When a thin (11-20)-oriented layer of CuAuBa2 (ca. 9 Å thick) is calculated with N12-SX (remark: doubtful: this k-mesh is coarse for a metal), the work function is 2.37 eV.
When CuNiCa2(11-20) (R3m, no. 160) (film thickness 4.0 Å) is calculated with HSE06 hybrid DFT, the work function is 3.22 eV.
When Ru3Nb2Y(110) (P4/mmm, no. 123) (film thickness 6.7 Å) is calculated with DFT (PBEsol), the work function is 4.13 eV.
When a (010) film of ScHf5C6 (about 10 Å thick ({110} on the underlying cubic axes)) is calculated with SCAN+rVV10, the work function is 3.81 eV.
When SnIn4Mg4(001) (I4/mmm, no. 139) (film thickness 6.6 Å) is calculated with v2-sregTM, the work function is 4.03 eV.
When ZnCo3(10-10) (R-3m, no. 166) (film thickness 6.5 Å) is calculated with HSE06 hybrid DFT, the work function is 4.28 eV.
When GaZn2Ag(110) (P4/mmm, no. 123) (film thickness 4.8 Å) is calculated with HISS (remark: doubtful), the work function is 4.47 eV.
When Al2Ni2Sc(100) (P4/nmm, no. 129) (film thickness 7.6 Å) is calculated with vdW-DF-cx, the work function is 4.28 eV.
We ran WC on a thin (100)-oriented layer of Bi2In3Ba2 (thickness ≈ 12 Å, indices referred to the ordered cell) and found that its work function is 3.29 eV.
We ran HSE06 hybrid DFT on Cu2NiLa(001) (P-1, no. 2) (film thickness 12.0 Å) and found that its work function is 3.71 eV.
We ran HSE06 hybrid DFT on Al2MoNb3C2(11-20) (P3m1, no. 156) (film thickness 4.6 Å) and found that its work function is 3.64 eV.
We ran r2SCAN+SOC on Pt4Rh3Ru2(100) (C2/m, no. 12) (film thickness 10.9 Å) and found that its work function is 5.06 eV.
When Zn2LaMg2(100) (I4/mmm, no. 139) (film thickness 4.3 Å) is calculated with DFT-LDA, the work function is 3.61 eV.
When a thin (100)-oriented layer of Ir8Fe3 (approximately 8 Å thick, {510} in cubic notation, with cobalt replacing the outermost iridium) is calculated with HSEsol (remark: doubtful), the work function is 4.94 eV.
When Zn2Ag2Ca(100) (I4/mmm, no. 139) (film thickness 6.3 Å) is calculated with DFT-LDA, the work function is 3.97 eV.
We ran DFT-LDA on alpha-Ti(10-11) (film thickness 11.0 Å) and found that its work function is 4.19 eV. In experiments on Ti (P63/mmc), the work function is 4.16 eV (thermionic).
We ran vdW-DF-C09 on Sn6CuAu3Pd2(110) (C2/m, no. 12) (film thickness 12.3 Å) and found that its work function is 4.36 eV.
We ran HSE06 hybrid DFT on Cu3Pt2Co2(100) (C2/m, no. 12) (film thickness 10.2 Å) and found that its work function is 4.91 eV.
When Ga6Cu8Ni(10-11) (R-3, no. 148) (film thickness 11.0 Å) is calculated with DFT (PBEsol), the work function is 4.65 eV.
When Ru2TaTi3(110) (P4/mmm, no. 123) (film thickness 4.3 Å) is calculated with HSE06 hybrid DFT, the work function is 4.18 eV.
When a thin (10-10)-oriented layer of In3Ir2Sc3 (film thickness ~13 Å, plane indexed on the ordered lattice, Mg replacing the outermost Sc atoms) is calculated with r2SCAN meta-GGA, the work function is 3.89 eV.
When a (010) film of Sc3Ta2NbC6 (about 14 Å thick ({11-20} on the underlying hexagonal axes), with Y for the outermost Sc) is calculated with r2SCAN meta-GGA, the work function is 3.19 eV.
We ran r2SCAN+rVV10 on Al4CuNi2Pt(110) (P4mm, no. 99) (film thickness 8.2 Å) and found that its work function is 4.84 eV.
When Mo5W6Nb(001) (Immm, no. 71) (film thickness 20.1 Å) is calculated with r2SCAN meta-GGA, the work function is 4.68 eV.